Computed values

monoclinic Li<sub>3</sub>TaO<sub>4</sub> (lithium orthotantalate) in C2/m, monoclinic, (010)-oriented surface, 7.6 Å thick film / HISS+SOC (remark: doubtful: it includes the strain energy of another functional's geometry) / surface energy γ: 1.64 J m⁻²
orthorhombic BNi<sub>2</sub>Pd (010) in Cmcm, orthorhombic, 8.3 Å thick film / LDA (remark: doubtful: it includes the strain energy of another functional's geometry) / surface energy γ: 2.24 J m⁻²
MnFe2PdNi2 in P4/mmm, (110) surface, 5.5 Å film / BEEF-vdW (remark: doubtful: it includes the strain energy of another functional's geometry) / surface energy γ: 1.81 J m⁻²
rutile titanium dioxide (001), 7.4 Å thick film / r2SCAN+rVV10 (remark: doubtful: it includes the strain energy of another functional's geometry) / surface energy γ: 2.15 J m⁻²; vs measured: TiO2 (rutile, P42/mnm): mean surface energy = 2.2 J/m² (calorimetry)
BaSr2Ag6 in P6/mmm, (10-10) surface, 7.1 Å film / HSE06 (remark: doubtful: it includes the strain energy of another functional's geometry) / surface energy γ: 0.63 J m⁻²
orthorhombic BiSbSc<sub>2</sub> (010) in Pbcm, orthorhombic, 7.2 Å thick film / PET-OMat-S (machine-learned potential) / surface energy γ: 0.69 J m⁻²
Pd2GeSi in P4mm, (110) surface, 19.3 Å film / GGA-PBEsol / surface energy γ: 0.84 J m⁻²
tetragonal FeGe<sub>2</sub> (iron digermanide) in I4/mcm, tetragonal, (100)-oriented surface, 8.7 Å thick film / GGA-PBEsol / surface energy γ: 1.59 J m⁻²
tetragonal Hf<sub>2</sub>NiTa (110) in P4/mmm, tetragonal, 11.0 Å thick film / PET-OMat-S (machine-learned potential) / surface energy γ: 1.71 J m⁻²
tetragonal CuTe<sub>4</sub>Y<sub>5</sub> (110) in I4/m, tetragonal, 6.7 Å thick film / r2SCAN+SOC (remark: doubtful: it includes the strain energy of another functional's geometry) / surface energy γ: 0.59 J m⁻²
tetragonal CuGa<sub>2</sub>Ru (110) in P4/mmm, tetragonal, 6.6 Å thick film / GGA-PBEsol / surface energy γ: 1.30 J m⁻²
monoclinic PtSn<sub>2</sub> (010) in P2<sub>1</sub>/c, monoclinic, 13.1 Å thick film / MS-PBEl (remark: doubtful: it includes the strain energy of another functional's geometry) / surface energy γ: 0.84 J m⁻²